Formula; Method; Remark; Result
a-(ZrO₂)₀.₆₂₇(Ta₂O₅)₀.₁₉(Al₂O₃)₀.₁₁₈(SiO₂)₀.₀₆₅; r2SCAN+rVV10; "a learned potential made the glass; this method failed its lab check; its conductivities tend to be low"; "Allen–Feldman thermal conductivity κ_AF at T = 100 K 0.408 W/m-K; Allen–Feldman thermal conductivity κ_AF at T = 150 K 0.577 W/m-K; Allen–Feldman thermal conductivity κ_AF at T = 200 K 0.702 W/m-K; Allen–Feldman thermal conductivity κ_AF at T = 250 K 0.793 W/m-K; Allen–Feldman thermal conductivity κ_AF at T = 400 K 0.943 W/m-K; Allen–Feldman thermal conductivity κ_AF at T = 500 K 0.992 W/m-K"
a-(SiO₂)₀.₆₂₈(Al₂O₃)₀.₁₆₃(GeO₂)₀.₂₀₉; r2SCAN+rVV10; "a learned potential made the glass; this method failed its lab check; its conductivities tend to be low"; "Allen–Feldman thermal conductivity κ_AF at T = 100 K 0.433 W/m-K; Allen–Feldman thermal conductivity κ_AF at T = 150 K 0.591 W/m-K; Allen–Feldman thermal conductivity κ_AF at T = 200 K 0.699 W/m-K; Allen–Feldman thermal conductivity κ_AF at T = 250 K 0.775 W/m-K; Allen–Feldman thermal conductivity κ_AF at T = 400 K 0.910 W/m-K; Allen–Feldman thermal conductivity κ_AF at T = 500 K 0.959 W/m-K"
a-(ZrO₂)₀.₇₄₆(SiO₂)₀.₂₁₈(Al₂O₃)₀.₀₃₆; r2SCAN+rVV10; "a learned potential made the glass; this method failed its lab check; its conductivities tend to be low"; Allen–Feldman thermal conductivity κ_AF at T = 600 K 1.13 W/m-K
a-(HfO₂)₀.₆₀₃(TiO₂)₀.₂₅₄(Al₂O₃)₀.₀₅₈(SiO₂)₀.₀₈₅; r2SCAN+rVV10; "a learned potential made the glass; this method failed its lab check; its conductivities tend to be low"; "Allen–Feldman thermal conductivity κ_AF at T = 100 K 0.375 W/m-K; Allen–Feldman thermal conductivity κ_AF at T = 150 K 0.536 W/m-K; Allen–Feldman thermal conductivity κ_AF at T = 200 K 0.663 W/m-K; Allen–Feldman thermal conductivity κ_AF at T = 250 K 0.758 W/m-K; Allen–Feldman thermal conductivity κ_AF at T = 400 K 0.919 W/m-K; Allen–Feldman thermal conductivity κ_AF at T = 500 K 0.971 W/m-K"
a-(Ta₂O₅)₀.₇₆(La₂O₃)₀.₂₄; r2SCAN+rVV10; "a learned potential made the glass; this method failed its lab check; its conductivities tend to be low"; "Allen–Feldman thermal conductivity κ_AF at T = 100 K 0.362 W/m-K; Allen–Feldman thermal conductivity κ_AF at T = 150 K 0.480 W/m-K; Allen–Feldman thermal conductivity κ_AF at T = 200 K 0.566 W/m-K; Allen–Feldman thermal conductivity κ_AF at T = 250 K 0.628 W/m-K; Allen–Feldman thermal conductivity κ_AF at T = 400 K 0.734 W/m-K; Allen–Feldman thermal conductivity κ_AF at T = 500 K 0.768 W/m-K"
a-(Y₂O₃)₀.₃₇₂(ZrO₂)₀.₄₂₃(Lu₂O₃)₀.₀₈₈(TiO₂)₀.₁₁₇; r2SCAN+rVV10; "a learned potential made the glass; this method failed its lab check; its conductivities tend to be low"; Allen–Feldman thermal conductivity κ_AF at T = 600 K 1.04 W/m-K
a-C₄₆H₃₂Si₂₂ (density 2.333 g/cm³); r2SCAN+rVV10; "a learned potential made the glass; this method failed its lab check; its conductivities tend to be low"; "Allen–Feldman thermal conductivity κ_AF at T = 100 K 0.366 W/m-K; Allen–Feldman thermal conductivity κ_AF at T = 150 K 0.567 W/m-K; Allen–Feldman thermal conductivity κ_AF at T = 200 K 0.716 W/m-K; Allen–Feldman thermal conductivity κ_AF at T = 250 K 0.825 W/m-K; Allen–Feldman thermal conductivity κ_AF at T = 400 K 1.01 W/m-K; Allen–Feldman thermal conductivity κ_AF at T = 500 K 1.07 W/m-K"
amorphous Hf85Sc15 oxynitride with 50% N; r2SCAN+rVV10; "a learned potential made the glass; this method failed its lab check; its conductivities tend to be low"; "Allen–Feldman thermal conductivity κ_AF at T = 100 K 0.396 W/m-K; Allen–Feldman thermal conductivity κ_AF at T = 150 K 0.540 W/m-K; Allen–Feldman thermal conductivity κ_AF at T = 200 K 0.652 W/m-K; Allen–Feldman thermal conductivity κ_AF at T = 250 K 0.736 W/m-K; Allen–Feldman thermal conductivity κ_AF at T = 400 K 0.874 W/m-K; Allen–Feldman thermal conductivity κ_AF at T = 500 K 0.917 W/m-K"
a-Ge₁₄Te₁₆Se₂₃S₄₇ (at.%); r2SCAN+rVV10; "a learned potential made the glass; this method failed its lab check; its conductivities tend to be low"; "Allen–Feldman thermal conductivity κ_AF at T = 100 K 0.123 W/m-K; Allen–Feldman thermal conductivity κ_AF at T = 150 K 0.130 W/m-K; Allen–Feldman thermal conductivity κ_AF at T = 200 K 0.134 W/m-K; Allen–Feldman thermal conductivity κ_AF at T = 250 K 0.135 W/m-K; Allen–Feldman thermal conductivity κ_AF at T = 400 K 0.138 W/m-K; Allen–Feldman thermal conductivity κ_AF at T = 500 K 0.138 W/m-K"
amorphous Sn52Zn48 oxide; r2SCAN+rVV10; "a learned potential made the glass; this method failed its lab check; its conductivities tend to be low"; Allen–Feldman thermal conductivity κ_AF at T = 600 K 0.910 W/m-K
amorphous Sb15Ge13Te48Se24; r2SCAN+rVV10; "a learned potential made the glass; this method failed its lab check; its conductivities tend to be low"; "Allen–Feldman thermal conductivity κ_AF at T = 100 K 0.125 W/m-K; Allen–Feldman thermal conductivity κ_AF at T = 150 K 0.130 W/m-K; Allen–Feldman thermal conductivity κ_AF at T = 200 K 0.132 W/m-K; Allen–Feldman thermal conductivity κ_AF at T = 250 K 0.133 W/m-K; Allen–Feldman thermal conductivity κ_AF at T = 400 K 0.134 W/m-K; Allen–Feldman thermal conductivity κ_AF at T = 500 K 0.134 W/m-K"
a-Si₀.₉₃Al₀.₀₇O₀.₈₂₄N₀.₇₆₁; r2SCAN+rVV10; "a learned potential made the glass; this method failed its lab check; its conductivities tend to be low"; "Allen–Feldman thermal conductivity κ_AF at T = 100 K 0.446 W/m-K; Allen–Feldman thermal conductivity κ_AF at T = 150 K 0.690 W/m-K; Allen–Feldman thermal conductivity κ_AF at T = 200 K 0.874 W/m-K; Allen–Feldman thermal conductivity κ_AF at T = 250 K 1.01 W/m-K; Allen–Feldman thermal conductivity κ_AF at T = 400 K 1.26 W/m-K; Allen–Feldman thermal conductivity κ_AF at T = 500 K 1.35 W/m-K"